At the DFT (r2SCAN) level, wurtzite AlN co-doped with Zn (16.7% of cation sites) and Si (16.7% of cation sites) (no applied stress, one SQS realization with cell contents Al32Zn8Si8N48) shows an open-circuit LA velocity along c, vL^D of 10.30 km/s.
According to HSE06 on r2SCAN+rVV10 geometries, N in place of O at the 180° domain wall on (110) in polar orthorhombic (Pca21) HfO2 (with the tetragonal pattern reversed and the polar layers in register, charge -1, defect at (0.25, 0.75, 0.25) of the non-polar parent's cell, 3-fold O site, one defect per 73 Å² of wall, wall moving with oxygen crossing the cation plane) (remark: not checked against measurements; depends on the cell's width) has an energy barrier for moving the defect-free domain wall over the same wall area of 0.308 eV.
At the scalar-relativistic r2SCAN level, an isolated pair of neutral O and Cu atoms (lowest electronic state found) shows a HOMO level at 0.125 Å separation of -5.60 eV, a HOMO level at 0.15 Å separation of -6.98 eV, a HOMO level at 0.2 Å separation of -6.11 eV, a HOMO level at 0.25 Å separation of -5.12 eV, a HOMO level at 0.3 Å separation of -4.47 eV and a HOMO level at 0.35 Å separation of -6.14 eV.
At the HSE06-D3(BJ)//r2SCAN+rVV10 level, the reaction O-H* + MoCl5 → O-MoCl4* + HCl at a full inhibitor layer of butyl(dimethylamino)dimethylsilane (bound by SiMe2(nBu)(NMe2) + H* → SiC6H15* + C2H7N; 2.1 per nm²) on amorphous SiO2 with 4.1 OH per nm² (1.45 nm² cell) (remark: not checked against measurements; from a constrained structure, not a true saddle; one patch of a glass that a learned potential made; the slab has a lower form) shows an apparent barrier (transition state vs. separated reactants) of 0.40 eV, an activation barrier from the adsorbed state of 1.23 eV and an ETS(inhibited) − ETS(uninhibited), each at its best site of 0.91 eV.
At the r2SCAN+rVV10 level, the reaction ZnCl* + F* + HCl(g) → ZnCl2* + HF(g) at the added Zn atom (originally bonded to 5 F) on ZnF2(110) with one added ZnF2 unit (1.65 nm² cell) (remark: not checked against measurements) shows a ligand-uptake reaction energy of -0.32 eV.
At the CCSD(T)//ωB97X-D3(BJ) level, the Al(CH3CH)(C2H5)2 + CH4 abstraction channel of the gas-phase Al(C2H5)3 + CH3 reaction shows a ΔrH(298 K) of -50.2 kJ mol⁻¹.
At the r2SCAN + harmonic transition-state theory on rescaled RPBE geometries and vibrations level, H_i migration in cobalt in P63/mmc (ferromagnetic, no tunneling, in the fastest direction, nearly isotropic) (remark: the same calculation in RPBE missed its lab check on activation energies; this functional tends to overestimate metals' moments) shows a common logarithm of the diffusion constant in m² s⁻¹ at 100 °C of -14.5, a common logarithm of the diffusion constant in m² s⁻¹ at 400 °C of -10.7, a common logarithm of the diffusion constant in m² s⁻¹ at 800 °C of -9.0, an effective activation energy of diffusivity, −kB d(ln D)/d(1/T), at 400 °C of 0.62 eV and a log10 D0 (D0 in m²/s, T = 400 °C) of -6.1.
According to r2SCAN+rVV10, polar orthorhombic Pca2₁ HfO2 with Y on an Hf site paired with a vacant O site at the 180° domain wall on (010) (X2^- mode changes sign across the DW, polar layers unshifted (locally Pbca), q = +1, pair at (0, 0, 0) and (0.25, -0.25, -0.25) in the nonpolar reference cell, O_3c site, 1 pair/53 Å² of DW) (remark: not checked against measurements; uncorrected for its images' field, which can attract the wall) has a defect-to-DW binding energy (positive means attraction) of 0.004 eV and a magnitude of the energy change of the defect from one domain to the other of 0.237 eV.
According to one-shot HSE06 on r2SCAN+rVV10 orbitals and geometries, an isolated slab with 4 metal-atom layers built from bulk P42/nmc HfO2 in the (001) orientation (Miller indices referred to a 3.6 × 3.6 × 5.2 Å cell, 2 H2O adsorbed per 25 Å² surface cell on each side) (remark: the same calculation in r2SCAN+rVV10 missed its lab check; the film left that phase as it relaxed, and what it became depends on the search) has a mean H2O uptake energy per molecule, relative to the adsorbate-free film (negative if downhill) of -1.193 eV.
At the rev-vdW-DF2 level, an antiparallel bilayer of WS2 in AbA AcA stacking (sites lettered from the bottom, anions in capitals) (remark: not checked against measurements; sensitive to the choice of valence shells) shows an energy relative to AbA BaB stacking of 67.94 meV per unit cell and an interlayer separation measured between the facing planes of atoms of 3.612 angstrom.
At the HSE06 (partly with r2SCAN force constants) + T-matrix and Boltzmann transport level, a hydrogen interstitial (H_i) in α-gallium oxide in R-3c (+1 charge state, 1 × 10²⁰ defects per cm³, excluding phonon scattering by free carriers) (remark: the same calculation in r2SCAN missed its lab check on dopants that give free carriers; the defect's scattering is probably a little low) shows a phonon thermal conductivity normal to the c-axis at 300 K of 13.4 W/m·K and a phonon thermal conductivity parallel to the c-axis at T = 300 K of 14.7 W/m·K.
According to B3LYP-D4/C-PCM with no outer waters, aqueous [W(OH)2(H2O)4]²⁺ (octahedral, triplet) has an O–H distance for the bond involving the most positive hydrogen atom of 0.974 angstrom, a zero-point energy of 331.8 kJ mol⁻¹ and a coordination number of W of 6.
At the r2SCAN+rVV10 level, the reaction AlCl3 → AlCl2* + Cl* at a full inhibitor layer of (dimethylamino)trimethylsilane (bound by SiMe3(NMe2) → SiC5H14N* + ½ H2; 2.0 per nm²) on bare W(110) (1.48 nm² cell) (remark: not checked against measurements; other bonds change too; the inhibitors move aside, over an unknown barrier) shows an E(adsorbed products) − E(separated reactants) of -2.43 eV.
At the r2SCAN on r2SCAN+rVV10 geometries level, a Cl atom (bonded to Si; accepting an H bond from N) of intact adsorbed SiHCl3 on Si(100)-(2×1) with every dimer capped by one NH2 and one H, the NH2 groups aligned on one side of the row (adsorption density 0.85 nm⁻²) shows an initial-state Bader charge of Cl (no core hole) of -0.76 e, a Bader charge of Cl with the core hole (hole charge included) of 0.01 e and a ΔN_Bader of the adsorbate (core-hole state minus ground state, overestimates charge transfer) of 0.13.
According to HISS, interstitial O2 in amorphous In-Ga-O (In:Ga = 1:1) (cavity-adjacent position occupied in the 0 charge state by spin-triplet O2, both O atoms uncoordinated by metal) (remark: a learned potential made the glass; not checked against measurements, and a related check on crystals missed; one site in one model) has a U_eff of 0.38 eV.
According to r2SCAN with a full core hole, an O atom (neighbours Ga at 1.82 Å (which has 4 O), Ga at 1.92 Å (5 O), Zn at 1.92 Å (4 O)) in amorphous In-Ga-Zn oxide (In:Ga:Zn = 2:1:2) (defect-free, quenched sample 1, 1 eV broadening, energy scale calibrated to ZnO's measured peak) (remark: such values missed their lab check; a learned potential made the glass) has an O K-edge XANES onset energy at σ = 0.25 Mb of 532.57 eV, an O K-edge XAS intensity-weighted average energy (IWAE, 528–548 eV) of 538.54 eV, an O K-edge XAS peak position (1st of 2 peaks) of 536.1 eV and an absorption peak position E_peak at the O K edge (peak 2 of 2) of 538.8 eV.